DFT results

MgNi₂In₄ (space group R-3m, #166) by r²SCAN => imaginary part of the interband dielectric function at 3 eV 12, imaginary part of the interband dielectric function at 5 eV 4.9
CaY2Cu2AgIn3 (space group Amm2) by r²SCAN => imaginary part of the interband dielectric function at 3 eV 14, imaginary part of the interband dielectric function at 5 eV 5.0
SrScAu₂ (space group Fm-3m, #225) by r²SCAN => imaginary part of the interband dielectric function at 0.5 eV 22, imaginary part of the interband dielectric function at 0.75 eV 16, imaginary part of the interband dielectric function at 1 eV 8.9, imaginary part of the interband dielectric function at 1.25 eV 9.0, imaginary part of the interband dielectric function at 1.5 eV 11, imaginary part of the interband dielectric function at 2 eV 9.8
ZrTiMoPd (space group F-43m, #216) by r²SCAN => imaginary part of the interband dielectric function at 3 eV 20, imaginary part of the interband dielectric function at 5 eV 12